Q: What does rev-vdW-DF2 give for the (110) facet of tetragonal Pd₂Pt₃ (I4/mmm) (thickness t = 5.8 Å)?
A: The work function is 5.66 eV.